Calculated properties

| Compound | Symmetry | System | Theory | Remark | Result | expt. |
|---|---|---|---|---|---|---|
| CaMgAl4 | F-43m, cubic | - | HISS+SOC | - | incompressibility 62 GPa | - |
| RhCuSe4 | P2/m, monoclinic | zinc replacing copper (ZnCu), 1/4 substitution | PBEsol+DMFT | - | largest long-lived d-shell local moment in the paramagnetic state 0.009 Bohr magnetons; largest instantaneous d-shell moment m_inst 1.195 Bohr magnetons | - |
| HgS | Pmn2_1, orthorhombic | - | HSE06 | - | calculated direct band gap 1.434 eV; median ħω of optical transitions 4.625 eV | HgS (α (cinnabar, hexagonal), P3121): band gap = 2.0 eV |
| As2SSe2 | C2/m, monoclinic | - | HSE06+D3 | - | calculated widest band gap in the vicinity of the Fermi level 1.134 eV; calculated gap between the highest occupied and lowest unoccupied levels 1.134 eV | As2SSe2 (amorphous): optical gap = 1.62 eV (298 K, photon energy where absorption coefficient is about 8 cm-1, optical transmission) |
| Mg2Zn3S3O2 | P1 | - | MACE-MPA-0+D3(BJ) (machine-learned potential) | - | incompressibility 79 GPa | - |
| Ca2Ge3O8 | C2/m, monoclinic | (110) surface plane, film 10.3 angstroms in thickness | HSE06 | - | E_surf 0.89 J/m^2 | - |
| CrRh3 | P63/mmc | (0001) surface, 4.2 Å film | PBEsol | - | calculated band gap 0.00 eV | - |
| Li2CuAsS4 | I-42m, tetragonal | cadmium replacing lithium (CdLi), 1/8 substitution | r2SCAN | - | ΔE_sub 1.82 eV | - |
| BaMn2Ge2 | I4/mmm, tetragonal | (100) surface plane, film 4.0 angstroms in thickness | r2SCAN | - | magnetic moment per atom 1.50 μ_B/atom | - |
| BaCu2GaSe4 | I-42m | neutral Ga-on-Se antisite, 32-atom cell, from the pure elements | SevenNet-l3i5 (machine-learned potential) | - | energy of formation 1.24 eV | - |
| Mo2VSnS8 | P3m1, trigonal | bismuth replacing molybdenum (Bi_{Mo}) (site 1 of 2), 1/6 substitution | r2SCAN | doubtful | net μ_spin per cell 3.502 Bohr magnetons | - |
| Cd6Se4TeS | C222, orthorhombic | - | r2SCAN | - | directionally averaged hole effective mass (harmonic mean) 0.260 m_0; modulus of rigidity (Hill average) 15.27 GPa; Young's modulus E in the Hill approximation 41.65 GPa; E_mix (ref. Cd3Se2Te and Cd3Se2S, both I-4m2) 1.942 meV atom⁻¹; Poisson's ratio from the Hill-averaged bulk and shear moduli 0.364; polycrystalline longitudinal sound velocity 3.626 km/s | - |